Within PBE0, Mg on Hf's site next to a vacancy of O in monoclinic HfO2 (P21/c) is found to have a binding energy (positive if they attract) (Mg_Hf(-2) + v_O(+2) → Mg_Hf–v_O(0)) of 1.79 eV, a binding energy (positive if they attract) (Mg_Hf(-2) + v_O(+1) → Mg_Hf–v_O(-1)) of 0.97 eV and a binding energy (positive if they attract) (Mg_Hf(-2) + v_O(0) → Mg_Hf–v_O(-2)) of 0.01 eV.
Hf on Zr's site next to Y on Zr's site in monoclinic ZrO2 (P21/c) was studied in DFT-HSE06, where its binding energy (positive if they attract) (Fermi level at mid-gap) equals 0.01 eV, its binding energy (positive if they attract) (Fermi level at the conduction band's bottom) equals 0.01 eV and its binding energy (positive if they attract) (between neutral defects) equals 0.01 eV.